| Compound | Space group | System | Functional | Remark | Result | observed |
|---|---|---|---|---|---|---|
| Pt7Cu2 | P-31m | Ni substituting for Cu, 1 in 6 | DFT (PBEsol) | - | near-Fermi-level density of states (DOS, window half-width ≈ 0.4 eV) 1.187 states/eV per atom; spin polarisation near the Fermi level -6.43 %; highest spin magnetic moment among all atomic sites 0.728 μB | - |
| ordered Hg0.5Zn0.5Se(010) surface | Cm | film thickness 4.1 Å | SG4 | doubtful: it includes the strain energy of another functional's geometry | surface energy γ 0.18 J m⁻² | - |
| CrLi2F6 | P4_2/mnm | Pd_Li defect, substituted fraction x = 1/8 | r2SCAN meta-GGA | - | cell spin magnetic moment 11 μB; highest spin magnetic moment among all atomic sites 2.093 μB | - |
| ordered In0.2Ga0.8N | Imm2 | Si_N defect (next to 2 Ga and 2 In), substituted fraction x = 1/15 | DFT (PBEsol) | doubtful | cell spin magnetic moment 0.164 μB; highest spin magnetic moment among all atomic sites 0.033 μB | - |
| Y3AsS2 | P-3m1 | - | PET-MAD-S 1.6 (machine-learned potential) | - | heat of formation -2.16 eV atom⁻¹ | - |
| BaZn2Bi2 | I4/mmm | (100) surface, 10.0 Å film | r2SCAN meta-GGA | - | near-Fermi-level density of states (DOS, window half-width ≈ 0.2 eV) 0.203 states/eV per atom | - |
| AgP2VS6 | P2/c | two-dimensional (2D) nanosheet, 2-layer | r2SCAN+D3(BJ) | not the ground state | net spin moment 0.20 μB/atom | - |
| TlSn2Br5 | Fmmm | In substituting for Sn, 1 in 8 | DD-PBE0 | - | theoretical maximum gap around the Fermi energy 1.394 eV; theoretical HOMO-LUMO energy gap ΔEHL 1.335 eV; cell spin magnetic moment 1 μB; highest spin magnetic moment among all atomic sites 0.355 μB | - |
| Pd4PtMg(010) surface | Cmmm | film thickness 11.6 Å | r2SCAN+SOC | - | work function Φ 4.91 eV | - |
| Ta2O5 | Cmmm | - | HSE06@PBE | - | theoretical maximum gap around the Fermi energy 3.986 eV; theoretical HOMO-LUMO energy gap ΔEHL 3.986 eV | Ta2O5 (phase not stated): band gap 4.2 eV (300 K) |
| Ga2AlSi3P3 | Cm | - | r2SCAN meta-GGA | - | harmonic average of the effective mass of holes over crystal directions 0.295 m_e; ΔH_mix relative to AlSiP (R3m) and GaSiP (R3m) 1.399 meV/atom | - |
| V3B4(010) surface | Immm | film thickness 6.0 Å | MACE-MPA-0 (machine-learned potential) | - | surface energy γ 3.89 J m⁻² | - |
| Zn7S4Se3 | Cm | V_S^0 defect (site 1 of 4), 28-atom host supercell | HSE06 hybrid DFT | - | mean radial shift ⟨Δr⟩ of the defect's first neighbours (negative if inward) -0.203 Å; maximum displacement of a host atom from its unrelaxed position 0.553 Å | - |
| ZrSiO4 | C2/c | - | DFT (PBEsol) | doubtful: it relaxed to a cell whose proportions differ from the given one's by over 8% | electron effective mass m* 3.46 m_e | - |
| RhTaBaO6 | P312 | - | PBEsol+DMFT | - | max. long-lived d moment (PM state) 1.379 μB; largest instantaneous d-shell magnetic moment 1.873 μB | - |
| HgCd5Se6 | Cm | I_Se defect (site 4 of 6), substituted fraction x = 1/18 | r2SCAN meta-GGA | - | lattice parameter a 16.17 Å; lattice parameter b 4.393 Å; lattice parameter c 10.43 Å; mean dopant–neighbour distance over the 4 closest atoms 3.039 Å; relative change in mean atomic volume 2.632 % | - |